DFT results

Within DFT (r2SCAN), Ag4Cu2AsPSe8 (space group C2) is found to have an enthalpy of mixing ΔH_mix from the I-4 end members Ag2CuPSe4 and Ag2CuAsSe4 of 1.596 meV per atom.